{"compound": "Ti3NbCN3", "space_group": "R3m, no. 160", "system": "neutral C vacancy (V(C)), 32-atom simulation cell", "method": "DFT-PBEsol", "mean outward shift of the defect site's first shell of neighbours [Å]": 0.069, "largest shift of a host atom [Å]": 0.085}
{"compound": "ordered Ge1.5Si1.5N4", "space_group": "Pm, no. 6", "system": "neutral Ge vacancy (V(Ge)) (site 1 of 3), 28-atom simulation cell", "method": "DFT-PBEsol", "mean outward shift of the defect site's first shell of neighbours [Å]": -0.006, "largest shift of a host atom [Å]": 0.264}
{"compound": "tetragonal WO3", "space_group": "P4/nmm, no. 129", "system": "neutral W vacancy (V(W)), 32-atom simulation cell", "method": "DFT-r2SCAN", "mean outward shift of the defect site's first shell of neighbours [Å]": -0.095, "largest shift of a host atom [Å]": 0.870}
{"compound": "Pd-Ag-Sn compound Pd2AgSn2", "space_group": "P3m1, no. 156", "system": "neutral antisite Sn on the Pd sublattice (Sn(Pd)) (next to 3 Ag, 3 Pd and 5 Sn), 30-atom simulation cell", "method": "DFT-PBEsol", "mean outward shift of the defect site's first shell of neighbours [Å]": 0.078, "largest shift of a host atom [Å]": 0.300}
{"compound": "La-Pd-Ga compound LaPdGa6", "space_group": "P4/mmm, no. 123", "system": "neutral Pd vacancy (V(Pd)), 32-atom simulation cell", "method": "DFT-PBE", "mean outward shift of the defect site's first shell of neighbours [Å]": -0.142, "largest shift of a host atom [Å]": 0.142}
{"compound": "CSi7", "space_group": "P-4m2", "system": "neutral C vacancy, 32-atom cell", "method": "DFT-r2SCAN", "mean outward shift of the defect site's first shell of neighbours [Å]": 0.030, "largest shift of a host atom [Å]": 0.335}
{"compound": "epsilon-CoSi", "system": "neutral Co vacancy (V(Co)), 32-atom simulation cell", "method": "DFT-r2SCAN", "mean outward shift of the defect site's first shell of neighbours [Å]": -0.031, "largest shift of a host atom [Å]": 0.095}
{"compound": "ordered ScIn0.5Al0.5O3", "space_group": "R3, no. 146", "system": "neutral O vacancy (V(O)) (site 1 of 2), 40-atom simulation cell", "method": "DFT-PBE", "mean outward shift of the defect site's first shell of neighbours [Å]": -0.022, "largest shift of a host atom [Å]": 0.506}